OsTa₈ (space group R3̄, rhombohedral), (101̄0) surface
functional: r2SCAN+rVV10
workfunction: 4.88 eV

CaHfN2 (space group R-3m)
functional: r2SCANh
calculated E_g^dir: 2.30 eV
calculated fundamental gap including spin–orbit effects: 1.41 eV
density: 7.89 g/cm³
decomposition energy ΔE_d (compound minus competing phases): -188 meV per atom

Ca₂Ge₃O₈ (space group C2/m, monoclinic)
functional: r²SCAN
ion-clamped dielectric constant (r²SCAN): 3.41

Zr5Rh2In4 (space group Pbam)
functional: r²SCAN
modulus of rigidity (G): 60 GPa
tensile modulus: 153 GPa

CrFeMgO₄ (space group Imma, orthorhombic)
functional: Boltzmann equation in r2SCAN+U
remark: without scattering by spins
κ_L,max/κ_L,min (r2SCAN+U, 300 K): 1.11
lattice thermal conductivity along the least conductive direction at 300 K (r2SCAN+U): 30.73 W/mK
orientation-averaged phonon thermal conductivity at T = 300 K from r²SCAN+U Boltzmann transport calculations: 32.11 W/mK

Heusler Co₂MnSb (space group Fm3̄m, cubic)
functional: r²SCAN
difference in %R between polarizations (λ = 633 nm): 0 points
⟨ε_2^inter⟩ (λ = 800–2500 nm): 1.7
mean absorption cross section per unit volume of a small sphere in water at wavelengths from 700 to 1350 nm: 10.3 μm² per μm³
mean absorption cross section per unit volume of a small sphere in water at wavelengths from 400 to 700 nm: 6.4 μm² per μm³

ordered CdSn₀.₅Si₀.₅As₂ (space group I4̄, tetragonal)
functional: Boltzmann equation in r2SCAN+rVV10
wave-like tunneling fraction of the lattice thermal conductivity at 300 K from the Boltzmann transport equation with r2SCAN: 1.24 %
r2SCAN Boltzmann-transport lattice thermal conductivity anisotropy (highest/lowest direction) at 300 K: 1.09
lattice thermal conductivity along the least conductive direction at 300 K (BTE, r2SCAN): 5.64 W/mK
⟨Γ/ω⟩ (phonon BTE, r2SCAN, 300 K): 1.27 %
isotropic average of the lattice thermal conductivity tensor at 300 K (Boltzmann transport, r2SCAN meta-GGA): 5.96 W/mK
direction-averaged lattice thermal conductivity κ_L for 20 nm grains at 300 K from dispersion-corrected r2SCAN: 1.39 W/mK

KNa₂Sb (space group Fm3̄m, cubic)
functional: r²SCAN
bulk modulus B: 21 GPa

Gd(OH)₃ (gadolinium hydroxide) (space group P6₃/m, hexagonal), (101̄0) surface
functional: r²SCAN
ionization potential (IP): 5.98 eV

Ca₂In₂La₂N (space group I4₁/amd, tetragonal)
functional: HSE06
net magnetic moment μ: 0.00 μ_B/atom

AlFe₂Mn (space group I4/mmm, tetragonal)
functional: r2SCAN+DMFT at 600 K with a fixed double counting
resistivity change with the assumed scattering rate scaled by 0.1: 8 %
thermoelectric power factor S²σ of the paramagnetic phase at 600 K from DMFT: 0.0 μW/(cm K²)
κ_el (DMFT, PM phase, T = 600 K): 11.9 W/mK

ZrSn2 (space group Fddd), (131) surface
functional: r2SCAN+rVV10
surface energy γ: 1.32 J/m²